Within r2SCAN meta-GGA, LaNi2Au (space group Pmma) is found to have an absorption cross section per unit volume of a small sphere in water from 400 to 700 nm of 18 μm²/μm³ and an absorption cross section per unit volume of a small sphere in water from 700 to 1350 nm of 5.6 μm²/μm³.